1. tetragonal BaSr2BiIBr2 [P4/mmm]: HSE06 hybrid DFT formation enthalpy -1.82 eV atom⁻¹
2. CoNiSi2 [P21/m]: r2SCAN meta-GGA formation enthalpy -0.45 eV atom⁻¹
3. triclinic Li16Ni4MoO4(PO4)7 [P1]: r2SCAN+U formation enthalpy -2.37 eV atom⁻¹
4. tetragonal TiTaW6Hg [P4/nmm]: r2SCAN meta-GGA formation enthalpy -0.04 eV atom⁻¹
5. monoclinic Pt2SnSb [P2_1/m]: r2SCAN meta-GGA formation enthalpy -0.40 eV atom⁻¹
6. rhombohedral AlSiTe [R-3m]: r2SCAN+rVV10 formation enthalpy -0.29 eV atom⁻¹
7. GeS [Pmn21]: r2SCAN+rVV10 formation enthalpy -0.23 eV atom⁻¹ [experimental value: GeS (Pnma): formation enthalpy -69 kJ/mol (298 K)]
8. triclinic KMg6AlGe3O13(OH)F [P-1]: r2SCAN meta-GGA formation enthalpy -2.57 eV atom⁻¹
9. trigonal ZnGa11N12 [P31m]: r2SCAN meta-GGA formation enthalpy -0.53 eV atom⁻¹
10. rhombohedral Li6MgHfO6 [R3]: r2SCAN meta-GGA formation enthalpy -2.53 eV atom⁻¹
11. orthorhombic Be2SnSiAs4 [P222_1]: r2SCAN+rVV10 formation enthalpy -0.25 eV atom⁻¹
12. orthorhombic Al2SnO5 [Cmcm]: r2SCAN meta-GGA formation enthalpy -2.67 eV atom⁻¹
13. LiGaGe2N4 [I-4]: HSE06 hybrid DFT formation enthalpy -0.41 eV atom⁻¹
14. triclinic K2ZnZrSeS3 [P1]: r2SCAN meta-GGA formation enthalpy -1.43 eV atom⁻¹
15. SrCaMg4N4 [P21/m]: HSE06 hybrid DFT formation enthalpy -0.70 eV atom⁻¹
16. tetragonal W2Pt4Cu [I4/mmm]: r2SCAN meta-GGA formation enthalpy -0.28 eV atom⁻¹